Calculated properties

| compound | space group | system | theory | remark | result |
|---|---|---|---|---|---|
| monoclinic zirconium dioxide | P21/c, #14 | Al_Zr–Al_Zr, lowest-energy configuration for each charge state | DD-r2SCAN | its two charges lie on unlike sites or axes; not checked against measurements | (0/−2) thermodynamic transition level above the valence band edge 2.15 eV; d(E_T − E_V)/dp, 0/-2 level 17 meV/GPa; pressure coefficient of the depth of the (0/-2) charge transition level below the conduction band edge -15 meV/GPa |
| decomposition of surface-bound HCOOH to surface-bound HCOO and H on Ir(111) with 7.8 coadsorbed Cl atoms per nm² | - | 1.03 nm² of surface per periodic cell | RPBE//rev-vdW-DF2 | the search may have missed a lower arrangement of the layer; it binds differently on the clean surface | transition-state destabilization relative to the clean surface, both energies referenced to the gas (positive = less stable) 1.61 eV |